Compound, Case, Theory, Remark, Result
the aqueous cleavage of the Si-Cl bond of SiCl3-Cl by F⁻, "3 further explicit waters, etchant at 1 mol/L, associative path", DLPNO-CCSD(T)/CBS//B3LYP-D4 plus ωB97M-V/SMD solvation, "this method missed its lab check; the change with temperature is unreliable; rough, as its top isn't a saddle", log10(k_Eyring/s⁻¹) per bond at 80 °C with 1 mol/L etchant 4.9
aqueous-phase cleavage of the SiHF-Si backbond by HF on an edge of the H-capped Si10 cage model of Si(100), "3 further explicit waters, etchant at 1 mol/L, associative path", r2SCAN-D4/SMD//B3LYP-D4, "this method missed its lab check; the change with temperature is unreliable; B3LYP-D4 and ωB97M-V disagree, so the saddle may be misplaced", log10(k_Eyring/s⁻¹) per bond at 80 °C with 1 mol/L etchant 0.7
wet-etch step in which aqueous OH⁻ cleaves Si(OH)F2-H at the Si-H bond, "3 further explicit waters, etchant at 1 mol/L, associative path", ωB97M-V/C-PCM//B3LYP-D4, this method missed its lab check; the change with temperature is unreliable, log10(k_Eyring/s⁻¹) per bond at 80 °C with 1 mol/L etchant 1.9
the aqueous cleavage of the Si-Cl bond of Si(SiH3)3-Cl (a cluster model of silicon after a halogen's etch) by NH3, "3 further explicit waters, etchant at 1 mol/L, associative path", ωB97M-V/C-PCM//B3LYP-D4, "this method missed its lab check; the change with temperature is unreliable; rough, as its top isn't a saddle", log10(k_Eyring/s⁻¹) per bond at 80 °C with 1 mol/L etchant 5.0
"aqueous cleavage of the Si-C bond of Si(OH)3-CH=CH2 (a cluster model of a low-k film, as made or after a plasma) by acid hydrolysis with H3O⁺", "3 further explicit waters, etchant at 1 mol/L, direct path with no adduct", LC-ωPBE-D3(BJ)/SMD//B3LYP-D4, "this method missed its lab check; the change with temperature is unreliable; probably too high, as the hydronium must stay beside the bond", log10(k_Eyring/s⁻¹) per bond at 80 °C with 1 mol/L etchant -9.9; log10(k_Eyring/s⁻¹) per bond at 160 °C with 1 mol/L etchant -7.6
wet-etch step in which aqueous OH⁻ breaks the Ge-Si bond of the SiGe cluster model GeH(GeH3)(SiH3)-SiH3, "3 further explicit waters, etchant at 1 mol/L, direct path with no adduct", LC-ωPBE-D3(BJ)/SMD//B3LYP-D4, this method missed its lab check; the change with temperature is unreliable; ωB97M-V's barriers for Ge and SiGe are far above those from measured etch rates, log10(k_Eyring/s⁻¹) per bond at 80 °C with 1 mol/L etchant -9.7
Si-C bond-breaking step in wet etching of low-k SiCOH (modeled by the SiF3-CH3 cluster) by HF in water, "no further explicit waters, etchant at 1 mol/L, direct path with no adduct", ωB97M-V/C-PCM//B3LYP-D4, this method missed its lab check; the change with temperature is unreliable, log10(k_Eyring/s⁻¹) per bond at 80 °C with 1 mol/L etchant -14.4
"GeH(GeH3)F-H oxidation at the Ge-H bond (Ge cluster model, oxidant: HO2⁻, solvent: water)", "3 further explicit waters, etchant at 1 mol/L, multistep oxidation", ωB97M-V/C-PCM//B3LYP-D4, "this method missed its lab check; the change with temperature is unreliable; probably too high, as this functional overestimates saddles with a long O-O bond; ωB97M-V's barriers for Ge and SiGe are far above those from measured etch rates", log10(k_Eyring/s⁻¹) per bond at 80 °C with 1 mol/L etchant -4.9